First-principles data

Q: What does PET-OMat-S (machine-learned potential) give for C substituting for Se in rock-salt MgSe in Fm-3m (1 in 27)?
A: The substitutional energy is 5.43 eV.

Q: What does HSE give for selenium substituting for tin in NaCl-type SnTe (on 1 of 16 sublattice sites) (remark: doubtful: it includes the strain energy of another functional's geometry)?
A: The substitutional energy is 2.09 eV.

Q: What does PET-OMAD-S (machine-learned potential) give for iodine substituting for selenium (next to 2 Ca and 4 La) in CaLa<sub>3</sub>Se<sub>4</sub> in Cmmm (on 1 of 16 sublattice sites)?
A: The substitutional energy is 1.76 eV.

Q: What does PET-MAD-S 1.6 (machine-learned potential) give for sulfur substituting for tellurium in Th3P4-type La<sub>3</sub>Te<sub>4</sub> (on 1 of 16 sublattice sites)?
A: The substitutional energy is -0.68 eV.